r2SCAN run on WFe2ScN (space group P4/mmm, #123) finished: density of electronic states g(E) within roughly 0.4 eV on either side of the Fermi level = 0.530 states/eV per atom, highest Gamma-point phonon wavenumber of the calculated cell = 774.3 cm⁻¹, highest spin moment of any atom = 2.376 Bohr magnetons